Calculated properties

formula, system, theory, remark, ion-clamped dielectric constant in the a direction, high-frequency dielectric constant along b, ε∞ along c
rutile TiO2 with 2 Al_Ti and 1 V_O per 16-f.u. cell, "(110) film with 50% of its lattice mismatch to SnO2 taken up as strain, most stable arrangement identified, monoclinic Cm, axes as in ideal rutile, taking a ≤ b", PBEsol on r2SCAN+rVV10 geometries, this method missed its lab check; the rutile cell can't hold a distortion that may lower it; for one orientation of the dopants, 6.19, 6.19, 7.11
perovskite-structured LaYbO3, "orthorhombic Pnma, fully relaxed, pseudocubic setting with a ≤ b ≤ c", LDA, the same calculation in PBEsol on the r2SCAN+rVV10 structure missed its lab check, 4.52, 4.75, 4.75
Sn-doped BaTiO3 perovskite (4 Sn replacing Ti per 8 f.u.), "1 SQS, stress = 0, SG Cc, pseudocubic a ≤ b ≤ c", LDA, the same calculation in PBEsol on the r2SCAN+rVV10 structure missed its lab check, 5.22, 5.18, 5.18
TiO2 in the anatase structure with Ti-site substitution of 6 Zr per 8 f.u., "SQS, no configurational averaging, zero stress, space group: P-1, axes: ideal anatase cell, a ≤ b", PBEsol, the same calculation in PBEsol on the r2SCAN+rVV10 structure missed its lab check, 5.04, 5.08, 4.72
Zr-doped BaTiO3 perovskite (7 Zr replacing Ti per 8 f.u.), "single quasirandom supercell, fully relaxed at zero pressure, R-3 phase, pseudocubic lattice parameters a ≤ b ≤ c", LDA, the same calculation in PBEsol on the r2SCAN+rVV10 structure missed its lab check, 5.10, 5.10, 5.10
RP-type layered perovskite Ba3Hf2O7, "pseudomorphic (001) layer, in-plane strain εxx = εyy = 0%, I4/mmm, indexed on the ideal RP cell with b ≥ a", r2SCAN+rVV10, "not checked against measurements; from finite fields, so perhaps 2-3% low", 4.14, 4.14, 4.20
(001) rs-MgO/rs-BeO SL, "P21 structure at zero stress, 7 + 1 cation planes per period, a ≤ b (pseudocubic)", PBEsol, the same calculation in PBEsol on the r2SCAN+rVV10 structure missed its lab check; functionals give different space groups, 3.18, 3.18, 3.22
Ruddlesden-Popper Ca4Zr3O10, "stress-free, space group P21/c, the ideal Ruddlesden-Popper cell's axes a ≤ b", PBEsol, the same calculation in PBEsol on the r2SCAN+rVV10 structure missed its lab check; the Ruddlesden-Popper cell can't hold tilts that may lower it, 4.46, 4.46, 4.37
perovskite-structured CaZrO3, "(110)-oriented film under +2% biaxial strain, Pnma phase, pseudocubic axes with a ≤ b", LDA, the same calculation in PBEsol on the r2SCAN+rVV10 structure missed its lab check, 4.71, 4.71, 4.65
(110) rs-MgO/rs-BeO SL, "2/1 cation-plane stacking, stress-free, P21/m, pseudocubic a ≤ b", PBEsol, the same calculation in PBEsol on the r2SCAN+rVV10 structure missed its lab check, 3.14, 3.14, 3.15
"TiO2:Zn,W (rutile, 1 Zn_Ti + 1 W_Ti in 8 f.u.)", "space group Cm, lowest-energy configuration sampled, fully relaxed at zero pressure, a ≤ b in the parent rutile frame", LDA, the same calculation in PBEsol on the r2SCAN+rVV10 structure missed its lab check; functionals give different space groups, 7.09, 7.09, 7.58
TiO2 in the anatase structure with Ti-site substitution of 1 Si per 8 f.u., "equilibrium P-42m lattice, parent anatase cell axes ordered so that a ≤ b", PBEsol, the same calculation in PBEsol on the r2SCAN+rVV10 structure missed its lab check, 6.40, 6.40, 6.03
TiO2 in the anatase structure with Ti-site substitution of 2 Hf per 8 f.u., "SQS, no configurational averaging, zero stress, space group: C2/m, axes: ideal anatase cell, a ≤ b", LDA, the same calculation in PBEsol on the r2SCAN+rVV10 structure missed its lab check; functionals give different space groups, 6.20, 6.07, 5.58
perovskite SrTiO3 with 2 Sn for Ti in 8 formula units, "one quasi-random cell, stress-free, space group Cmc21, pseudocubic axes a ≤ b ≤ c", LDA, the same calculation in PBEsol on the r2SCAN+rVV10 structure missed its lab check, 5.58, 5.58, 5.58
rutile cell of 8 TiO2 formula units with 1 Ti replaced with Ga and 1 H inserted interstitially, "most stable of the configurations tested, unstressed P1 structure, axes as in ideal rutile with a ≤ b", PBEsol on r2SCAN+rVV10 geometries, this method missed its lab check, 6.55, 6.61, 7.64
"(Al, Nb) co-doped Ruddlesden-Popper Sr3Ti2O7 (1 Al and 1 Nb on Ti sites per 2 formula units)", "lowest arrangement found, stress-free, space group Amm2, the ideal Ruddlesden-Popper cell's axes a ≤ b", LDA, the same calculation in PBEsol on the r2SCAN+rVV10 structure missed its lab check, 5.01, 5.01, 4.79